Calculated properties

- amorphous TaB2 with one added Sn atom, geometry-optimized from the largest cavities, site average: DFT-r2SCAN (remark: a learned potential made the glass) Bader charge of Sn (at the easiest hop's saddle) 0.25 e, Bader volume of Sn (at the easiest hop's saddle) 16.9 Å³, magnetic moment of Sn (at the easiest hop's saddle) 0 μB, distance from Sn to its nearest atom (at the easiest hop's saddle) 2.17 Å
- Sn_W in a-W39Si23N38, averaged over sites: DFT-r2SCAN (remark: a learned potential made the glass) Bader charge of Sn 0.61 e, Bader volume of Sn 17.3 Å³, magnetic moment of Sn 0 μB, distance from Sn to its nearest atom 2.27 Å
- extra tin atom in organosilicate glass (SiCOH) with one methyl group per three Si, charge state q = +2, lowest-energy site per supercell, averaged over supercells: DFT-r2SCAN (remark: the glass is a bond-switching model) Bader charge of Sn 1.55 e, net spin moment 0.0 μB
- ruthenium monosilicide [Pm-3m], vacancy-mediated Sn diffusion, from substitutional Sn on the Ru sublattice plus an Ru vacancy, the most stable pair having Sn on an Si site: DFT-r2SCAN Bader charge of Sn (at the transition state) 0.54 e, magnetic moment of Sn (at the transition state) 0 μB, relaxation volume (at the transition state) 15.5 Å³, shortest Sn-Si distance (at the transition state) 2.66 Å, shortest Sn-Ru distance (at the transition state) 2.66 Å